Calculated properties

compound & system & method & remark & thermochemical threshold energy at 0 K [eV] \\
\hline
the gas-phase ion-pair formation e⁻ + MnCp(CO)(PH3) → MnCp(PH3)⁻ (as loosely held pieces) + CO⁺ + e⁻ & - & B2GP-PLYP-D3(BJ)//ωB97X-D3(BJ) & not checked against measurements; a ground state's spin is unsure; spin-contaminated & 14.21 \\
the gas-phase dissociative ionization e⁻ + Mg(OH)(acac) → Mg(acac) + OH⁺ + 2 e⁻ & acac: acetylacetonato & r²SCAN-D4//ωB97X-D3(BJ) & not checked against measurements & 17.71 \\
gas-phase ion-pair formation e⁻ + Sc(NH2)(OEt)2 → Sc(OEt)2⁺ + NH2⁻ + e⁻ & - & ωB97M-V//ωB97X-D3(BJ) & not checked against measurements & 9.17 \\
gas-phase ion-pair formation e⁻ + SiCl3(hmds) → SiCl2(hmds)⁺ (rearranged) + Cl⁻ + e⁻ & hmds: bis(trimethylsilyl)amido & r²SCAN-D4//ωB97X-D3(BJ) & not checked against measurements & 6.53 \\
gas-phase dissociative ionization e⁻ + CrO2(NMe2)2 → CrO2(NMe2) + NMe2⁺ (rearranged) + 2 e⁻ & - & ωB97M-V//ωB97X-D3(BJ) & not checked against measurements; the double hybrid and the other functionals disagree & 7.87 \\
the gas-phase ion-pair formation e⁻ + GaF3(NHMe2) → GaF3⁻ + HNMe2⁺ + e⁻ & - & CCSD(T)//ωB97X-D3(BJ) & not checked against measurements & 8.42 \\
gas-phase ion-pair formation e⁻ + TiF(NMe2) → TiF⁻ + NMe2⁺ (rearranged) + e⁻ & - & B2GP-PLYP-D3(BJ)//ωB97X-D3(BJ) & not checked against measurements & 8.42 \\
gas-phase ion-pair formation e⁻ + Ru(vtms)(CO)4 → Ru(CO)4⁻ + SiMe3(vinyl)⁺ + e⁻ & vtms: vinyltrimethylsilane & r²SCAN-D4//ωB97X-D3(BJ) & not checked against measurements & 7.94 \\
electron-impact ion-pair formation from gas-phase Mn(NH2)(CO)3 yielding Mn(CO)3⁺ and NH2⁻ & - & r²SCAN-D4//ωB97X-D3(BJ) & not checked against measurements & 10.20 \\
gas-phase dissociative electron attachment e⁻ + TiH(iPr)3 → Ti(iPr)3 + H⁻ & - & B2GP-PLYP-D3(BJ)//ωB97X-D3(BJ) & not checked against measurements & 2.46 \\
gas-phase ion-pair formation e⁻ + CoCp(thf) → CoCp⁻ + THF⁺ + e⁻ & thf: tetrahydrofuran & B2GP-PLYP-D3(BJ)//ωB97X-D3(BJ) & not checked against measurements; a structure keeps a stray imaginary mode & 9.72 \\
the gas-phase dissociative ionization e⁻ + Ti(NH2)3(NMe2) → Ti(NH2)2(NMe2) + NH2⁺ + 2 e⁻ & - & CCSD(T)//ωB97X-D3(BJ) & not checked against measurements & 14.99 \\
gas-phase dissociative electron attachment e⁻ + YCp2(SiH3) → YCp2⁻ + SiH3 & - & PBE0-D3(BJ)//ωB97X-D3(BJ) & not checked against measurements & 2.39 \\
the gas-phase dissociative electron attachment e⁻ + AlH2(NiPr2) → AlH(NiPr2)⁻ + H & - & CCSD(T)//ωB97X-D3(BJ) & not checked against measurements & 2.46 \\
the gas-phase dissociative electron attachment e⁻ + TaF5(NH3) → TaF4(NH3)⁻ (as loosely held pieces) + F & - & CCSD(T)//ωB97X-D3(BJ) & not checked against measurements & 5.07 \\
gas-phase dissociative electron attachment e⁻ + CrO2(OH)(OtBu) → CrO2(OH)⁻ + OtBu & - & r²SCAN-D4//ωB97X-D3(BJ) & not checked against measurements; the double hybrid and the other functionals disagree & 1.21 \\
the gas-phase dissociative electron attachment e⁻ + NbF4(NEtMe) → NbF3(NEtMe) + F⁻ & - & PBE0-D3(BJ)//ωB97X-D3(BJ) & not checked against measurements & 1.92 \\
gas-phase dissociative electron attachment e⁻ + Cu(nacnac)(N2) → Cu(N2)⁻ + nacnac & nacnac: N,N'-dimethyl-2,4-pentanediiminato & ωB97M-V//ωB97X-D3(BJ) & not checked against measurements & 2.83 \\
gas-phase ion-pair formation e⁻ + VCl3(NEt2) → VCl2(NEt2)⁺ + Cl⁻ + e⁻ & - & ωB97M-V//ωB97X-D3(BJ) & not checked against measurements & 7.56 \\
gas-phase dissociative ionization e⁻ + CrCp(CO)2(NO) → Cr(CO)2(NO)⁺ + Cp + 2 e⁻ & - & r²SCAN-D4//ωB97X-D3(BJ) & not checked against measurements; the double hybrid and the other functionals disagree; a ground state's spin is unsure & 12.30 \\
the gas-phase dissociative ionization e⁻ + Te(NH2)(NHtBu) → Te(NHtBu) + NH2⁺ + 2 e⁻ & - & r²SCAN-D4//ωB97X-D3(BJ) & not checked against measurements & 13.13 \\
the gas-phase dissociative electron attachment e⁻ + Zr(NHMe)(NMe2)3 → Zr(NHMe)(NMe2)2⁻ (rearranged) + NMe2 & - & PBE0-D3(BJ)//ωB97X-D3(BJ) & not checked against measurements & 3.55 \\
gas-phase dissociative ionization e⁻ + Y(OH)(OEt)2 → Y(OEt)2⁺ + OH + 2 e⁻ & - & B2GP-PLYP-D3(BJ)//ωB97X-D3(BJ) & not checked against measurements & 10.61 \\
the gas-phase ion-pair formation e⁻ + VCl3(NiPr2) → VCl2(NiPr2)⁺ (rearranged) + Cl⁻ + e⁻ & - & r²SCAN-D4//ωB97X-D3(BJ) & not checked against measurements; a ground state's spin is unsure & 7.40 \\
gas-phase dissociative ionization e⁻ + GeMe2(OMe)2 → GeMe2(OMe)⁺ + OCH3 + 2 e⁻ & - & CCSD(T)//ωB97X-D3(BJ) & not checked against measurements & 10.51 \\
the gas-phase dissociative ionization e⁻ + YH(NEtMe)2 → YH(NEtMe)⁺ (rearranged) + NEtMe + 2 e⁻ & - & B2GP-PLYP-D3(BJ)//ωB97X-D3(BJ) & not checked against measurements & 9.10 \\
dissociative electron ionisation of an isolated Cr(C$_{2}$H$_{4}$)(CO)$_{4}$ molecule into Cr(CO)$_{4}$⁺, neutral C$_{2}$H$_{4}$ and 2 outgoing electrons & - & B2GP-PLYP-D3(BJ)//ωB97X-D3(BJ) & not checked against measurements; a ground state's spin is unsure & 9.48 \\
gas-phase dissociative ionization e⁻ + YCl3(SMe2) → YCl2(SMe2) + Cl⁺ + 2 e⁻ & - & CCSD(T)//ωB97X-D3(BJ) & not checked against measurements & 18.64 \\
the gas-phase dissociative electron attachment e⁻ + BCl3(NMe3) → BCl3⁻ + NMe3 & - & CCSD(T)//ωB97X-D3(BJ) & not checked against measurements & 0.92 \\
the gas-phase dissociative electron attachment e⁻ + NbF5(NMe3) → NbF5⁻ + NMe3 & - & r²SCAN-D4//ωB97X-D3(BJ) & not checked against measurements & -0.29 \\
gas-phase dissociative electron attachment e⁻ + W(O)Et4 → WEt4⁻ (rearranged) + O & - & r²SCAN-D4//ωB97X-D3(BJ) & not checked against measurements & 6.71 \\
gas-phase ion-pair formation e⁻ + As(NH2)(OtBu)2 → As(OtBu)2⁺ + NH2⁻ + e⁻ & - & PBE0-D3(BJ)//ωB97X-D3(BJ) & not checked against measurements & 8.86 \\